DFT results

## Au2CoSn (#225)
r2SCAN meta-GGA results
remark: not the ground state; doubtful
lowest optical phonon at the zone centre (negative if imaginary): 80.57 cm⁻¹

## Cs2NaMnH6 (#164)
mBJ results
net moment: 0.20 μB per atom

## Sr2Au6In (#225)
r2SCAN meta-GGA results
lattice constant a: 9.515 Å
density: 11.35 g/cm³
mean distance to the nearest neighbour: 2.866 Å
shortest distance from Au to its first shell of neighbours: 2.718 Å
longest distance from Au to its first shell of neighbours: 2.884 Å

## BaV4O6 (#123)
revTPSS results
remark: doubtful: it includes the strain energy of another functional's geometry
energy of formation: -2.38 eV per atom

## TaNb2Mo3 (#139), ordered I4/mmm structure with 56% unlike-atom pairs
N12 results
remark: doubtful: it includes the strain energy of another functional's geometry
energy relative to the P4/mmm order: 0.590 meV/atom

## Sc3InO6 (#146)
r2SCAN meta-GGA results
volume: 12.1 Å³ per atom

## Fe3Ni (#71)
RPA@PBEsol results
remark: doubtful: it includes the strain energy of another functional's geometry
energy of formation: 0.01 eV per atom

## T′-lanthanum cuprate (#139)
DFT (PBEsol) results
energy of formation: -2.68 eV per atom